DFT results

r2SCAN with semicore states predicts that an O atom (bonded to 1 Ga and 2 Zn at 1.84 to 1.98 Å) in InGaZnO4 (amorphous, low density, 5.24 g/cm³) (no defects, quench #5) (remark: such values missed their lab check; a learned potential made the glass) has a ¹⁷O quadrupolar coupling constant C_Q of 3.45 MHz.